Simulation summary

Within rev-vdW-DF2, a (101) slab of BaCaPb (space group P4/nmm) (17.8 Å thick film) is found to have a surface energy of 0.81 J/m^2.
Within PET-OMat-S (machine-learned potential), Ti$_{3}$WNi$_{2}$ (space group P4/mmm) is found to have a compression modulus of 157 GPa.